First-principles data

Within DFT (PBEsol), Pb replacing Si (site 1 of 3) in ordered BaMg0.5Zn1.5Si2 (space group P-4m2) (12.5% Pb) (remark: doubtful) is found to have a density of states within about 0.4 eV of the Fermi energy of 0.273 states/eV per atom. Ni2PtFe3 (space group P4/mmm) was studied in DFT (PBEsol) (remark: without LO-TO splitting), where its maximum zone-center phonon frequency (no LO-TO splitting) equals 289 cm⁻¹. Within r2SCAN meta-GGA, a neutral F vacancy (site 3 of 3) in PdAg2F5 (space group P-1) (32-atom cell) is found to have a mean outward relaxation of the nearest neighbours around the defect of -0.311 Å and a maximum host-atom displacement Δr_max of 0.710 Å. A (010)-cut slab of Zn5Pd (about 12 Å thick, with In for the outermost Zn) was studied in DFT (PBEsol), where its density of states within about 0.2 eV of the Fermi energy equals 0.285 states/eV per atom. CoRh8 (space group I4/mmm) was studied in PBEsol+DMFT (remark: not the ground state), where its largest persistent d-electron local moment in the paramagnet equals 0.710 μ_B, its largest unscreened (instantaneous) d-shell local moment equals 1.686 μ_B and its quasiparticle mass enhancement equals 1.371. In3Ti (space group I4/mmm) was studied in HSE06 hybrid DFT, where its theoretical Eg equals 0.00 eV. Within MACE-MPA-0 (machine-learned potential), ZnPt3Ti2 (space group C2/m) (remark: without LO-TO splitting) is found to have a maximum zone-center phonon frequency (no LO-TO splitting) of 241 cm⁻¹. a (0001)-oriented ZnPt6La2 surface (space group P-3m1) (18.2 Å film) was studied in BEEF-vdW (remark: doubtful: it includes the strain energy of another functional's geometry), where its γ_surf equals 0.78 J/m^2. Within DFT (PBEsol), a neutral Co vacancy in Pd4CoFe3 (space group C2/m) (32-atom cell) is found to have a density of states within about 0.4 eV of the Fermi energy of 0.825 states/eV per atom, a spin polarisation of the electronic states near the Fermi level of -57.69 %, a total spin moment ms of the cell of 46.26 μ_B and a largest on-site spin moment of 3.054 μ_B. Within r2SCAN meta-GGA, a two-dimensional structure of Mo3NbS4Se4 (space group Cm) (2 layers) is found to have a density of states within about 0.2 eV of the Fermi energy of 0.304 states/eV per atom. Within DFT (PBEsol), a (110)-oriented PdY5Te4 surface (space group I4/m) (13.4 Å film) is found to have a density of states within about 0.2 eV of the Fermi energy of 0.772 states/eV per atom. Within vdW-DF2, Sb substituting for Ge (site 1 of 2) in Y8Ge5Sn (space group I-4) (1 in 10) is found to have a density of states within about 0.4 eV of the Fermi energy of 0.614 states/eV per atom. Within HSE06+BSE, a two-dimensional structure of ordered PtS0.5Se1.5 (space group P21/m) (1 layer) is found to have a binding energy of the lowest Q = 0 exciton of 0.520 eV and a first bright exciton energy EX of 1.732 eV. Within r2SCAN meta-GGA, ordered CaAuMg0.5Zn1.5Ga (space group C2) is found to have a density of states within about 0.4 eV of the Fermi energy of 0.401 states/eV per atom. CdHg3Zn3Te7 (space group R3m) was studied in HSE06 hybrid DFT, where its theoretical max. energy gap near EF equals 0.718 eV and its theoretical electronic gap between occupied and empty levels equals 0.718 eV. Hg replacing In in In2Hf (space group P4/mmm) (1 in 16) was studied in HSE06 hybrid DFT, where its substitutional energy equals 0.32 eV. a (10-10)-oriented CsH surface (space group P63/mmc) (11.2 Å film) was studied in DFT-LDA, where its theoretical Eg equals 1.37 eV. Measurements on CsH (Fm-3m) find a band gap of 4.4 eV (at zero pressure). Within r2SCAN meta-GGA, Sn replacing Al in AlY3N (space group Pm-3m) (1 in 8) is found to have a substitutional energy of -0.87 eV. The (010) surface of Ca2AgCu2 (space group C2/c) (11.1 Å film) was studied in HSE06 hybrid DFT, where its theoretical Eg equals 0.00 eV. Within PET-OMat-S (machine-learned potential), ordered Ni3Sn0.5Ge0.5Se4 (space group Imm2) is found to have a mean atomic volume of 21.0 Å³/atom. Pd4SeS7 (space group P3m1) was studied in HSE06+D3(BJ) (remark: doubtful: it includes the strain energy of another functional's geometry), where its energy of mixing ΔE_mix (reference states: PdSe2 and PdS2, both in space group P-3m1) equals 2.365 meV/atom. Within HSE06 hybrid DFT, a (11-20)-oriented Ga2Fe3 surface (space group R-3m) (8.1 Å film) (remark: doubtful: the cells may be in different spin or electronic states, so their differences needn't come from the stated change) is found to have a net magnetization of 1.65 μB/atom. Within HSE06 hybrid DFT, a (110)-oriented CoRuSc2 surface (space group P4/mmm) (8.8 Å film) is found to have an E_vac − EF of 3.96 eV. Bi substituting for Ge in Cu2Sb-type MnAlGe (space group P4/nmm) (1 in 8) was studied in r2SCAN meta-GGA, where its lattice constant a equals 3.932 Å, its c lattice constant equals 6.037 Å, its mean dopant-site bond length (CN = 9) equals 2.816 Å and its relative change in volume per atom equals 4.881 %.